Calculated properties

lanthanum molybdenum oxide (La2MoO6) in P-1, #2
functional: r2SCAN meta-GGA
bulk elastic modulus: 106 GPa

barium digermanide in P4332, #212
functional: r2SCAN meta-GGA
bulk elastic modulus: 47 GPa